Task: estimate the PET-OMat-S+D3(BJ) (machine-learned potential) result for Au2SiSe3 (space group Cc).
Answer: volume per atom 23 A^3/atom

Q: What does WC give for AuAg (space group #166)?
A: The density of states N(E) averaged over approximately EF ± 0.2 eV is 0.278 states/eV per atom, the average Fermi velocity is 13.25 10⁵ m/s and the E − E(I41/amd) is 12.12 meV per atom.

Q: What does PET-OMat-S (machine-learned potential) give for Al?
A: The K0 is 76 GPa.
When it is measured, the bulk modulus is 75 GPa (pure, soft).

Q: What does HSE06 give for OsAl2B2 (space group P4/mbm)?
A: The elastic stiffness constant C33 is 459.5 GPa, the elastic stiffness constant C44 is 65.93 GPa, the Poisson's ratio (Voigt–Reuss–Hill average) is 0.272, the isotropic aggregate VP is 7.026 km/s, the transverse wave speed cT in a polycrystalline solid is 3.932 km/s and the θD^el is 598.3 K.

Task: estimate the HSE06 result for Cu2ZnCdGa2S6 (space group #1) ((001) plane strained biaxially by -1.2%).
Answer: longest Cd bond length in the first coordination shell 2.574 Å and out-of-plane strain normal to (001) 0.801 %

Task: estimate the r²SCAN+D3(BJ) result for C4H4Br2 (space group #2) (cell parameters taken from C4H4I2).
Answer: electron effective mass m* 1.69 mₑ

Q: What does evGW0@r²SCAN give for SrTaNO2 (space group #46) ((001) plane strained biaxially by -4.5%)?
A: The theoretical energy gap is 1.9 eV.
As measured, unstrained SrTaNO2 (I4/mcm) has an optical gap of 2.1 eV (powder, diffuse reflectance onset).

Task: estimate the PBEsol result for ordered Mg0.25Hg0.75Se (space group #12).
Answer: volume per atom 23 A^3/atom

Q: What does PBEsol give for Sn4Hg2S3Te3 (space group #6)?
A: The directionally averaged hole effective mass (harmonic mean) is 0.350 mₑ.

Q: What does rev-vdW-DF2 give for PICl6 (space group #113)?
A: The theoretical minimum vertical band gap is 2.033 eV.

Task: estimate the r²SCAN+D3(BJ) result for C5H4P2O3Se2 (space group #2) (2 GPa).
Answer: volume per atom 13 A^3/atom

Q: What does PET-MAD-S 1.6 (machine-learned potential) give for Nb2InSn3 (space group #43)?
A: The volume per atom is 23 A^3/atom.

Task: estimate the rev-vdW-DF2 result for PtNb2Se6 (space group #12) ((010) plane strained biaxially by -1.6%).
Answer: density of states N(E) averaged over approximately EF ± 0.2 eV 0.211 states/eV per atom, elastic strain energy 4.154 meV per atom and average in-plane stress (σxx + σyy)/2 (tensile > 0) -1.838 GPa

Q: What does PBEsol give for BaCd2P2 (space group P-3m1) (+3% biaxial strain in the (11-20) plane)?
A: The volume per atom is 26 A^3/atom.

Task: estimate the vdW-DF-C09 result for CoCu2Al3 (space group #164) (cell parameters taken from PtCu2Al3).
Answer: density of states N(E) averaged over approximately EF ± 0.2 eV 0.318 states/eV per atom

Task: estimate the HSE06 result for TiWPt2Al4 (space group Pmm2) (-1% biaxial strain in the (001) plane).
Answer: density of states N(E) averaged over approximately EF ± 0.2 eV 0.296 states/eV per atom

Q: What does r²SCAN give for Ti2MnPt2CoAl2 (space group #21) (P-4m2 site ordering)?
A: The density of states N(E) averaged over approximately EF ± 0.4 eV is 0.331 states/eV per atom, the spin polarization around the Fermi energy is 23.16 % and the highest spin magnetic moment among all atomic sites is 1.666 Bohr magnetons.

Task: estimate the r²SCAN result for CsLiSn4Cl10 (space group #97).
Answer: theoretical energy gap 3.3 eV

Task: estimate the MACE-MPA-0 (machine-learned potential) result for NaICl2 (space group #194).
Answer: volume per atom 35 A^3/atom

Task: estimate the SCAN result for Au2Si (space group #225).
Answer: enthalpy of formation -0.1 eV/atom

Q: What does r²SCAN give for Fe2RuNi2Cu (space group C2) (spins parallel) (remark: doubtful)?
A: The volume per atom is 12 A^3/atom.

Q: What does PET-MAD-S 1.6 (machine-learned potential) give for ZrNbHg6 (space group #38)?
A: The K0 is 91 GPa.

Q: What does r²SCAN give for Ti8AgAuAl6 (space group #139) (cell parameters taken from Ti8AgAuGa6)?
A: The theoretical energy gap is 0.0 eV.

Q: What does B1WC give for TlGaSSe (space group #156) (+2.25% strain along the [1-100] axis, no transverse cell relaxation)?
A: The theoretical minimum vertical band gap is 0.911 eV.

Q: What does HSE06+D3 give for F (space group #166) (remark: doubtful: two programs disagree under rVV10)?
A: The lattice parameter a is 3.194 Å, the lattice constant c is 10.97 Å, the ⟨dNN⟩ is 1.389 Å, the shortest F nearest-neighbour distance is 1.389 Å and the longest F bond length in the first coordination shell is 1.389 Å.

Task: estimate the HSE06 result for ordered MgSe0.5Te0.5 (space group #8) (Cm site ordering).
Answer: enthalpy of formation -1.2 eV/atom

Q: What does HSE06 give for Mg3Zn4Te7 (space group #8) (cell parameters taken from Cd3Zn4Te7)?
A: The theoretical minimum vertical band gap is 2.458 eV, the arithmetic mean of the Voigt and Reuss shear moduli is 18.51 GPa, the Young's modulus (Voigt–Reuss–Hill average) is 48.01 GPa, the Poisson's ratio (Voigt–Reuss–Hill average) is 0.296, the isotropic aggregate VP is 3.725 km/s and the transverse wave speed cT in a polycrystalline solid is 2.004 km/s.

Task: estimate the r²SCAN+rVV10 result for GeIn4STe6 (space group P-3m1).
Answer: lattice parameter a 4.186 Å, lattice constant c 23.32 Å, mass density 6.238 g/cc and ⟨dNN⟩ 2.882 Å

Q: What does r²SCAN give for V2FeIr3 (space group #65) (remark: doubtful)?
A: The net magnetic moment μ is 0.1 μ_B/atom.

Task: estimate the DD-PBE0 result for GaAl4As2Sb3 (space group #119) ((001) plane strained biaxially by -1.5%).
Answer: theoretical minimum vertical band gap 1.466 eV

Task: estimate the LDA+U result for Mg2HgSe2Te (space group #8) (remark: doubtful).
Answer: directionally averaged hole effective mass (harmonic mean) 0.277 mₑ

Task: estimate the r²SCAN+D3(BJ) result for C4H3As3 (space group #7).
Answer: volume per atom 17 A^3/atom